DFT results

HfZrO4 (Cmmm), La on Hf's site / DD-RSH-CAM (remark: less sure for a partly filled d or f shell; a lower state may be missing; this method missed its lab check) / (0/-) level relative to the valence band maximum: 1.39 eV / (0/-) level's depth below the conduction band minimum: 5.06 eV
gas-phase reaction CoI3 → CoI2 + I / PBE0-D3(BJ) (remark: a ground state's spin is unsure) / d(Co-I) to the leaving ligand in the reactant: 2.548 Å / total Wiberg-Mayer bond order to the dissociating ligand: 0.44 / relaxed stretching force constant of the bond being broken: 93 N/m / atoms-in-molecules (AIM) charge on the leaving ligand in the reactant: -0.20 e / electronic dissociation energy to frozen fragments: 140 kJ/mol
methanol molecule adsorbed on the clean (110) surface of In0.5Ga0.5As, molecularly adsorbed at 0.69 per nm² / r²SCAN+rVV10 (remark: the alloy is an ordered stand-in) / shortest bond from adsorbate O to surface Ga: 2.10 Å / largest change in C-O bond length on adsorption: 0.023 Å / largest change in O-H bond length on adsorption: 0.020 Å / largest change in C-H bond length on adsorption: -0.006 Å
hydrogen interstitial (H_i) in amorphous In-Zn oxide with In:Zn = 1:5, realization no. 4 of the 150-atom cell, electron chemical potential at the CBM, atomic reference ½H2 / HISS (remark: a learned potential made the glass; the activation energy is too high, to judge by measurements) / formation energy of the most stable site plus percolation barrier for migration, charge +1: 0.28 eV